- HfZnCuAl in F-43m: hybrid DFT (HSE06) calculated band gap 0.00 eV
- Ir2Cu2Pt in C2/m: DFT-PBEsol (remark: doubtful: it relaxed to a cell whose proportions differ from the given one's by over 8%) calculated band gap 0.00 eV
- ordered Si0.25Ge0.75O2 in C2/m: hybrid DFT (HSE06) calculated band gap 4.48 eV
- WC-type ZrS in P-6m2, -2% biaxial strain in the (10-10) plane: DFT-PBEsol calculated band gap 0.00 eV [measured: unstrained ZrS (NaCl type, Fm-3m): band gap = 0 eV (a metal, no gap)]